DFT results

With PBEsol, we obtain for Ti3Co2Ir3 [P-62m] a volume of 13.4 Å³/atom.